formula; space group; method; result
Sr2AgAuSb2; P-6m2; r²SCAN+rVV10; "states at the Fermi level per eV per atom of its element (Sr 4d) 0.005; states at the Fermi level per eV per atom of its element (Ag 4d) 0.004; states at the Fermi level per eV per atom of its element (Au 5d) 0.007; states at the Fermi level per eV per atom of its element (Sb 5s) 0.001; states at the Fermi level per eV per atom of its element (Sb 5p) 0.026"
Rb2AmCl6; I4/m; r²SCAN+rVV10; volume 29.9 Å³/atom